First-principles data

Sc2InAlN4 (space group Pm)
functional: PET-OMAD-S+D3(BJ) (machine-learned potential)
ΔHf: -1.29 eV atom⁻¹

BaSrSb4 (space group P-1), 2/2 SL
functional: r2SCAN
ΔHf: -0.84 eV atom⁻¹

Ag2BrI, two-dimensional (2D) nanosheet, bilayer, one layer rotated by 180°, I directly above Br
functional: HSE06@PBE
calculated band gap: 2.27 eV

HfSSe, two-dimensional (2D) nanosheet, bilayer, one layer rotated by 180°, Se directly above Hf
functional: rev-vdW-DF2
calculated min. direct gap: 1.587 eV

monoclinic copper germanium sulphide
functional: r2SCAN
remark: doubtful: it includes the strain energy of another functional's geometry
ΔHf: -0.42 eV atom⁻¹
experiment: formation enthalpy = -226 kJ/mol, or -0.39 eV/atom (298 K, EMF)

Sc4Mn2Fe2Si3Ge (space group Pm), 2/2 SL
functional: PBEsol
DOS near EF (about ±0.4 eV): 0.760 states/eV per atom
spin polarisation near the Fermi level: -10.08 %
largest on-site spin moment: 1.579 Bohr magnetons

Hf2TiN (space group Cmmm)
functional: PET-OMAD-S (machine-learned potential)
ΔHf: -0.89 eV atom⁻¹

Fe2Ga (space group P-3m1)
functional: LDA
net spin moment: 1.37 μB per atom